| Crystal | Symmetry | Functional | Result |
|---|---|---|---|
| BaLaAgTe2S | Cmcm, no. 63 | r²SCAN+rVV10 | mean Bader basin volume (Ag) 21.8 Å³; mean Bader basin volume (Ba) 27.8 Å³; mean Bader basin volume (La) 22.1 Å³; mean Bader basin volume (Te) 42.3 Å³; mean Bader basin volume (S) 28.5 Å³ |
| Tl2CaPtO6 | P21/c, no. 14 | r2SCAN meta-GGA | electrons per atom (filled shells, Tl 6s) 0.9; band centre from the valence band top (filled shells, Tl 6s) -5.52 eV; electrons per atom (filled shells, Tl 6p) 0.7; band centre from the valence band top (filled shells, Tl 6p) -3.53 eV; electrons per atom (filled shells, Pt 5d) 7.5; band centre from the valence band top (filled shells, Pt 5d) -3.69 eV |